Computed values

Formula, Case, Functional, Remark, "N 1s core ionization energy (relative to the vacuum level of the surface with no adsorbate, calibrated using one experimental peak) [eV]", N 1s core-level shift with respect to the substrate line [eV]
bare GaN(10-10) surface, "surface N atom (bonded to 3 Ga, and to C of the adsorbate; 0.1 Å below the adsorbate-free surface's top heavy atom) beside intact adsorbed HCOOH, coverage 1.01 × 10¹⁴ cm⁻²", PBEsol ΔSCF on r2SCAN+rVV10 geometries, "its lab check passed, but had no case like this; at best metastable, as a reacted form is lower", 402.28, 0.20